Computed values

At the r2SCAN molecular dynamics level, one impact of a neutral 50 eV Ar atom on α-quartz SiO2(0001) with 9.7 geminal silanols per nm², after 9.7 exchanges per nm² of OH for F (incident along the normal, aimed at a point 0.1 Å from the highest Si atom, on a line that passes 0.91 Å from F 1.3 Å above the top and 0.10 Å from Si at the top, slab at 0 K) (remark: one trajectory, not a mean) shows a highest recoil energy among the slab's fluorine atoms of 18.38 eV.